compound, symmetry, method, remark, ΔE_mix vs. Fd-3m Mg2VO4 and Fd-3m Zn2VO4 [meV atom⁻¹]
MgZnVO4, Imma, DFT (r2SCAN), doubtful: the cell and its end members may not have kept one structure, -8.323